[LAK on r²SCAN geometries] amorphous InGaZnO4, In atom (neighbours O at 2.14, 2.15, 2.16, 2.17, 2.23 and 2.35 Å; nearest metal In at 2.96 Å; 5.13 Å from the defect) at an O vacancy (charge +1; the missing O was bonded to 1 In, 1 Ga and 2 Zn; nearest metals Ga at 1.9 Å, Zn at 2.2 Å, Zn at 2.3 Å, In at 2.5 Å and Zn at 3.3 Å) (remark: a learned potential made the glass; it may ionize in a larger cell; this form is never the stable one in HSE06): s-orbital spin population in the atom's PAW sphere = 0.005 electrons, p-projected spin density integrated over the atomic PAW sphere = 0.002 electrons, spin-up minus spin-down d occupation in the atom's PAW sphere = 0.001 electrons